First-principles data

PBE predicts that HfGeSi4N8 (I-4) has a volume of 10.9 Å³/atom.
SCAN gives Sr2MoVO6 (P4/mmm) a density of states within about 0.2 eV of the Fermi level of 0.344 states/eV per atom.
revTPSS predicts that WPtS2Se2 (C2/m) has a density of states within about 0.2 eV of the Fermi level of 0.445 states/eV per atom.
PBE gives Ruddlesden-Popper Sr2TiO4 (I4/mmm) (+2% biaxial strain in the (110) plane, other dimensions held) (remark: doubtful) a hole mass (harmonic mean over directions) of 1.564 m_e.
revPBE gives NiRu2Zn (P4/mmm) a lowest optical phonon at the zone centre (negative if imaginary) of 118.0 cm⁻¹.
PBE predicts that cubic GaN (ε = +3% along [111], all other strain components zero) has a lowest optical phonon at the zone centre (negative if imaginary) of 472.4 cm⁻¹.
PBE predicts that Mo3ReS8 (Pmm2) has a density of states within about 0.4 eV of the Fermi level of 0.240 states/eV per atom.
r2SCAN gives TaNb5Mo6Al4 (C2) (biaxial ε∥ = +2.4%, (001) plane) an energy relative to the unstrained cell of 22.11 meV/atom and a mean in-plane stress, positive in tension of 8.917 GPa.
PBE gives ZnTe (F-43m) an energy relative to the wurtzite structure of -6.87 meV/atom.
PBEsol gives CoAgCu2Al6 (P3m1) a lattice constant a of 4.138 Å, a lattice constant c of 10.02 Å, a density of 5.095 g/cm³, a mean distance to the nearest neighbour of 2.422 Å, a shortest distance from Cu to its first shell of neighbours of 2.422 Å and a longest distance from Cu to its first shell of neighbours of 2.863 Å.
SevenNet-0 (machine-learned potential) predicts that 211 MAX phase Zr2AlC (-1% strain applied along the [0001] axis) has a volume of 17.6 Å³/atom.
PBEsol gives BaSrHfTiO6 (Pmmm) (biaxial ε∥ = +2%, (100) plane) a longest distance from Ba to its first shell of neighbours of 2.902 Å and a strain normal to the (100) plane of -1.007 %.